DFT results

Task: estimate the DD-PBE0 on HSE06 geometries result for a Li-for-Al substitution complexed with a vacancy on the N sublattice in AlN (charge 0, spin 1/2, about Cs symmetry, nucleus: Al with 3 N at 1.84 to 1.85 Å, with the most spin, mean of 2 alike).
Answer: quadrupole coupling constant C_Q(²⁷Al) 21.4 MHz and Voronoi spin population of the atom 0.237 electrons

Task: estimate the HSE06 result for a Ca-for-Al substitution complexed with a vacancy on the Al sublattice in alpha-Al2O3 [R-3c, no. 167] (charge -3, spin 1/2, about C1 symmetry, nucleus: Al with 6 O at 1.83 to 1.98 Å, 1.83 Å from the atom with the most spin).
Answer: quadrupole coupling constant C_Q(²⁷Al) -4.91 MHz, EFG asymmetry parameter η 0.58, Voronoi spin population of the atom -0.007 electrons, PAW-sphere s spin population of the atom -0.003 electrons, net p-electron spin within the atom's projector augmented-wave sphere -0.005 electrons and atomic d spin population ρ_d (PAW sphere) -0.001 electrons